diamond cubic Si, substitutional As atom complexed with C in an interstitial position, energetically preferred configuration in each charge state | HSE06 | Ω_rel at q = 0 8.5 Å3 | minimum dE_f/dε over defect orientations for biaxial tensile strain in the (001) plane, charge state 0 -152 meV/% | largest (most positive or least negative) strain derivative of the formation energy among defect orientations, (001) biaxial tension, q = 0 108 meV/% | minimum ∂E_form/∂ε over orientations, uniaxial tension along [110] with lateral relaxation, charge state 0 -89 meV/% | rate of change of the formation energy with uniaxial-stress tensile strain along [110], q = 0, highest value over orientations 92 meV/%